DFT results

rutile GeO2 (P42/mnm), As on Ge's site next to N on O's site by hybrid DFT (HSE06) (remark: shallow levels aren't counted) -> lowest stable net charge 0 e
InP, magnesium–magnesium complex (MgIn–MgIn) by hybrid DFT (HSE06) (remark: shallow levels aren't counted) -> lowest stable net charge -2 e
α-quartz SiO2 (P3221), magnesium–magnesium complex (MgSi–MgSi) by hybrid DFT (HSE06) (remark: Mg_Si–Mg_Si(-4) may not be converged; Mg_Si–Mg_Si can rearrange into a lower defect; shallow levels aren't counted) -> lowest stable net charge -4 e
monoclinic ZrO2, lanthanum incorporated on the zirconium sublattice (LaZr) by hybrid DFT (HSE06) (remark: shallow levels aren't counted) -> lowest stable net charge -1 e
cubic Y2O3 (Ia-3), Ge on Y's site by hybrid DFT (HSE06) (remark: some electrons of Ge_Y(-3) may be the host's own; shallow levels aren't counted) -> lowest stable net charge -3 e
monoclinic HfO2, strontium incorporated on the hafnium sublattice (SrHf) by hybrid DFT (HSE06) (remark: shallow levels aren't counted) -> lowest stable net charge -2 e
ordered Hf0.5Zr0.5O2 (Pc), strontium–lanthanum complex (SrHf–LaHf), modeled as an ordered alloy by hybrid DFT (HSE06) (remark: shallow levels aren't counted) -> lowest stable net charge -3 e
AlN, vacancy–oxygen complex (VN–ON) by hybrid DFT (HSE06) (remark: shallow levels aren't counted) -> lowest stable net charge -2 e
beta-Ga2O3 (C2/m), Be on Ga's site next to Zn on Ga's site by hybrid DFT (HSE06) (remark: shallow levels aren't counted) -> lowest stable net charge -2 e